Q: What does HSEsol give for Mn3IrPt11Ga (space group P4mm)?
A: The electronic DOS in a window of about ±0.4 eV centered on the Fermi energy is 0.469 states/eV per atom, the DOS spin polarization near EF is 11.24 % and the maximum local spin moment is 4.322 Bohr magnetons.

Task: estimate the r2SCAN meta-GGA result for Zr2Co2Cu (space group P4/mbm).
Answer: electronic DOS in a window of about ±0.2 eV centered on the Fermi energy 0.972 states/eV per atom